Computed values

Sb3Ga3Se6Te2S, 2D slab; DFT-PBEsol (remark: doubtful: the cell and its end members may not have kept one structure); E_mix (reference: SbGaSe2Te and SbGaSe2S sheets of the same type) -3.514 meV per atom
Sb3Ga3Se6TeS2, 2D slab; CHGNet 0.3.0 (machine-learned potential) (remark: doubtful: the cell and its end members may not have kept one structure); E_mix (reference: SbGaSe2Te and SbGaSe2S sheets of the same type) -1.493 meV per atom